formula  space group  functional  remark  E_mix (ref. OsSbTe and OsSbS, both P21/c) [meV per atom]
triclinic Os₄Sb₄TeS₃  P1, triclinic  MS-PBEl  doubtful: it includes the strain energy of another functional's geometry  47.55